Calculated properties

LAK on r²SCAN geometries run on amorphous ternary oxide containing indium and gallium in a mole ratio of 1 to 2, O atom (bonded to 1 In and 2 Ga at 1.84 to 2.09 Å), quenched, defect-free, sample ID 4 (remark: such values missed their lab check; a learned potential made the glass) finished: quadrupole coupling C_Q of ¹⁷O = 4.43 MHz
r²SCAN run on amorphous ternary oxide containing indium and zinc in a mole ratio of 1 to 5, Zn atom (bonded to 4 O; 2.81 Å from the defect) at interstitial H (charge +1; as a hydroxyl; nearest metals Zn at 2.4 Å, Zn at 2.6 Å, Zn at 2.6 Å, Zn at 2.8 Å and Zn at 2.9 Å) (remark: not checked against measurements; a learned potential made the glass; includes a lasting rearrangement of the glass; without the cell's charged background, about 0.2 eV higher per unit of positive charge; with the core hole its sign may differ) finished: initial-state Zn 1s binding-energy shift (relative to its element's mean in the defect-free film) = 0.26 eV, initial-state Zn 1s binding-energy shift (relative to the same atom without the defect) = -0.01 eV
RPBE on r²SCAN geometries run on B atom dissolved interstitially in amorphous Ta75Si25, largest interstitial voids as initial sites, relaxed, arithmetic mean over sites (remark: not checked against measurements; a learned potential made the glass) finished: solution energy (against bulk B) = -0.63 eV
r²SCAN ΔSCF on r²SCAN+rVV10 geometries run on bare Ti(0001), F atom (bonded to 3 Ti of the surface; one of 2 alike) of reacted hexafluoroacetylacetone (enol) (split into C5HF4O2 (on Ti), 2 × F (on Ti) and H (on Ti)), coverage 0.84 per nm² (remark: not checked against measurements; other products may be lower) finished: core-level F 1s binding-energy shift (relative to F bonded to C in gaseous Hhfac, a mean over 6 such atoms, after adding the adsorbate-free surface's work function) = -4.07 eV, initial-state part of the F 1s shift (relative to F bonded to C in gaseous Hhfac, a mean over 6 such atoms, after adding the adsorbate-free surface's work function) = -0.35 eV, final-state (screening) part of the F 1s shift (relative to F bonded to C in gaseous Hhfac, a mean over 6 such atoms, after adding the adsorbate-free surface's work function) = -3.72 eV